Crystal & Symmetry & System & Functional & Median mean free path (MFP) of heat-conducting phonons [nm] & Median heat-carrier speed [km s⁻¹] & Median τ$_{ph}$ (heat carriers) [ps] \\
\hline
Gd2SnS5 & Pbam & at 300 K & r2SCAN & 22 & 2.3 & 9.6 \\